At the HISS level, the (110) surface of La2AgCu (No. 123) (13.1 Å film) shows a workfunction of 2.88 eV. According to DFT (r2SCAN), the (101) surface of LaGa6 (No. 125) (7.1 Å film) has a workfunction of 4.21 eV.